Computed values

Calculations on HfNCl [R-3m] (at 300 K) with r2SCAN+rVV10 yield a phonon frequency below which 50% of the heat is carried of 71 cm^-1 and a phonon frequency below which 90% of the heat is carried of 173 cm^-1. With r2SCAN meta-GGA, we obtain for Co [Fm-3m, no. 225] (calculated at 300 K) a phonon frequency below which 50% of the heat is carried of 180 cm^-1 and a phonon frequency below which 90% of the heat is carried of 231 cm^-1. With r2SCAN+rVV10, we obtain for ZrSe2S [P2_1/m, no. 11] (calculated at 600 K) a phonon frequency below which 50% of the heat is carried of 64 cm^-1 and a phonon frequency below which 90% of the heat is carried of 172 cm^-1. With r2SCAN+rVV10, we obtain for AgIn5S8 [P-42m] (at 300 K) a phonon frequency below which 50% of the heat is carried of 32 cm^-1 and a phonon frequency below which 90% of the heat is carried of 87 cm^-1.